## W2Mo2Mn (#67)
r2SCAN results
formation energy per atom: 0.03 eV per atom

## NiB8 (P-1)
r2SCAN results
formation energy per atom: 0.03 eV per atom

## Zn2MoSiN4 (#6)
r2SCAN results
formation energy per atom: -0.62 eV per atom

## Cd3ZnO4 (#166)
r2SCAN results
formation energy per atom: -1.29 eV per atom

## Fe5O7 (Cm)
r²SCAN+U results
E(trial's own order) − E(lowest order found, collinear or not): 0.0 meV per magnetic atom
frozen-geometry noncollinear (NCL) energy gain: 0.0 meV per magnetic atom
noncollinear stabilization energy relative to the most stable collinear configuration: 0.0 meV per magnetic atom
stabilisation energy of non-coplanar magnetic order with respect to the lowest-energy planar or collinear order: 0.0 meV per magnetic atom
EFM − E_min (minimum over collinear and non-collinear orders): 116 meV per magnetic atom
μ₀M (noncollinearity allowed): 0.40 T

## Cr3C2 (#63)
r2SCAN results
calculated band gap: 0.00 eV
lab value: Cr3C2 (Pnma): band gap = 0 eV (metallic, no gap)

## Ni2Mo3Cl14 (#1)
r²SCAN+U+rVV10 results
G: 12 GPa
tensile modulus: 31 GPa

## TaOsAs (F-43m)
r2SCAN results
bulk modulus K: 218 GPa

## HfMnZn2 (#160)
r2SCAN results
maximum local moment m_max: 3.97 μ_B
magnetization: 0.32 T
unsigned degree of spin polarisation at EF: 19 %
FM stabilisation energy against the most favourable competing order: -109 meV per magnetic atom

## ZnHfMoO6 (#60)
r2SCAN results
cell volume per atom: 11.4 A^3/atom

## LiAgVO4 (#74)
r2SCAN results
cell volume per atom: 11.5 A^3/atom

## Cu2HfO5 (Imm2)
r2SCAN results
formation energy per atom: -1.60 eV per atom

## In3BiTe (#11)
G0W0@HSE06 with spin-orbit coupling results
E_inv (G0W0, negative for inverted bands): 0.24 eV
G₀W₀ margin of the topological class: 0.24 eV
lasting inversion energy E_inv at the G_0W_0 level: 0.24 eV

## Hf6AlP2 (C2/c)
r²SCAN+rVV10 results
cell volume per atom: 18.2 A^3/atom

## Si3O5Se (#1)
a learned potential, on a structure that the potential relaxed and DFT didn't results
volume after relaxation with a machine-learning interatomic potential instead of DFT: 15.25 A^3/atom
MLIP formation energy (MLIP-relaxed structure, no DFT relaxation): -2.636 eV per atom
energy relative to competing phases from a machine-learning potential, on a geometry optimized with the potential but not with DFT: 109 meV atom⁻¹

## CuAl2-type FeGe2
PBEsol results
mass density: 8.10 g/cc
ΔE vs. competing phases: 23 meV atom⁻¹
Fermi-level density of states: 0.32 per eV per atom
lab value: density = 7.7 g/cm³ (tetragonal)